[PBEsol ΔSCF on r²SCAN+rVV10 geometries] α-cristobalite SiO2(101) surface with 4.9 F atoms per nm², C atom (in C6H18N3Zr; bonded to 3 H and N; one of 6 alike) of reacted Zr(NMe2)4 (split into C6H18FN3Zr (with F from the slab, on O and Si) and C2H6N (on Si)), coverage 0.61 per nm² (remark: its lab check passed, but had no case like this; other products may be lower): C 1s core-level binding energy (CLBE, from the surface's pre-adsorption vacuum level, aligned to one measured peak) = 291.95 eV
[HSE06 ΔSCF on r²SCAN+rVV10 geometries] HfO2 (amorphous, 6.7 surface OH per nm²), surface Hf atom (bonded to 6 O, and to N of the adsorbate; 3.2 Å below the adsorbate-free surface's top heavy atom) beside intact adsorbed HNEt2, coverage 0.84 per nm² (remark: its lab check passed, but had no case like this; one small patch, and a learned potential made the glass; its calibration, in a metal, may not carry over; less sure for a transition metal in a compound): Hf 4f7/2 core-level binding energy (CLBE, from the surface's pre-adsorption vacuum level, aligned to one measured peak) = 20.72 eV